formula & system & theory & remark & result \\
\hline
otherwise Cl-covered Si(001) with a (2×1) reconstruction & reaction Cl* + H* → HCl(g) (recombinative desorption) at the two atoms of one dimer (Si-Cl and Si-H), slab model with a 2.36 nm² lateral cell & HSE06-D3(BJ)//r²SCAN+rVV10 & r2SCAN+rVV10 missed its lab check on barriers; the saddle may be that of another motion & reaction barrier 2.52 eV; backward barrier from the adsorbed products 0.12 eV; E$_a$,overall incl. desorption (largest energy increase from any state to a later one) 2.99 eV \\
wurtzite CoO(0001) with 5.7 bridging OH per nm² (a model of cobalt's native oxide) & reaction Ru(dmbd)(CO)3 → C9H9O3Ru* + H* (by C-H scission; Ru(dmbd)(CO)3 = tricarbonyl(2,3-dimethylbutadiene)ruthenium), 1.40 nm² cell & r²SCAN+rVV10 & this method missed its lab check on barriers; a lower path may exist & activation energy from the adsorbed state 1.04 eV; apparent activation energy relative to the separated reactants 0.26 eV \\
AlN(0001) with 0.75 ML NH$_2$ + 0.25 ML NH$_3$ on the surface Al atoms & reaction N-H* + HfCp2Cl2 → N-Hf(C5H5)Cl2* + CpH (with that N pulled off the surface, so that the unit has no bond to the surface; HfCp2Cl2 = dichlorobis(cyclopentadienyl)hafnium), 1.00 nm² of surface per supercell & optB88-vdW//r²SCAN+rVV10 & r2SCAN+rVV10 missed its lab check on barriers; a higher saddle may lie on the way; a lower path may exist; the polar slab has an unscreened field & activation energy from the adsorbed state 2.78 eV; apparent activation energy relative to the separated reactants 1.91 eV \\
clean (100) surface of TiN & reaction MoO2Cl* → MoO2* + Cl* (further dissociation; following MoO2Cl2 → MoO2Cl* + Cl*; the grafted Mo is bonded to one N and one Ti of the surface), slab model with a 1.16 nm² lateral cell & rev-vdW-DF2//r²SCAN+rVV10 & not checked against measurements; other bonds change too & reaction barrier 1.13 eV; activation energy for the back reaction 0.20 eV \\
amorphous Al$_2$O$_3$ with 7.2×10¹⁴ OH/cm² & reaction O-H* + Ru(chd)(CO)3 → O-Ru(CO)3(chd·H)* (Ru(chd)(CO)3 = tricarbonyl(1,3-cyclohexadiene)ruthenium), 1.11 nm² of surface per supercell & optB88-vdW//r²SCAN+rVV10 & r2SCAN+rVV10 missed its lab check on barriers; a lower path may exist; one patch of a glass that a learned potential made; the slab has a lower form & activation energy from the adsorbed state 1.92 eV; apparent activation energy relative to the separated reactants 0.83 eV \\
Cl-covered Nb(110) (3.3 Cl atoms per nm² on the terrace) & etch step *NbO + *Cl → NbOCl(g) (the Nb is an adatom, and takes Cl from the terrace), periodic surface cell, 1.23 nm² in area & rev-vdW-DF2//r²SCAN+rVV10 & not checked against measurements; its electronic state is in doubt & activation energy E$_a$ 0.48 eV \\
amorphous HfO$_2$ with 6.7×10¹⁴ OH/cm² & reaction O-H* + Ru(PhEt)(Et-chd) → O-Ru(Et-chd)(PhEt·H)* (Ru(PhEt)(Et-chd) = (1-ethyl-1,4-cyclohexadiene)(ethylbenzene)ruthenium), 1.19 nm² of surface per supercell & optB88-vdW//r²SCAN+rVV10 & r2SCAN+rVV10 missed its lab check on barriers; a lower path may exist; crowded by its periodic images; one patch of a glass that a learned potential made & activation energy from the adsorbed state 1.85 eV; apparent activation energy relative to the separated reactants 0.31 eV \\
β-Si$_3$N$_4$(0001) surface with 6.0 NH$_2$ and 6.0 NH groups per nm² & etch step (*N)2SiF2 + H2O(g) → (*N)SiF2(OH) + *NH (H2O breaking the Si-N back bond; once the site has reacted with 1 HF; the site also has a dative bond to *NH2), periodic surface cell, 1.50 nm² in area & rev-vdW-DF2//r²SCAN+rVV10 & r2SCAN+rVV10 missed its lab check on barriers; a higher saddle may lie on the way & activation barrier relative to the adsorbed state 1.00 eV; E$_{TS}$ relative to the separated reactants 0.46 eV; energy barrier for the back reaction 1.03 eV \\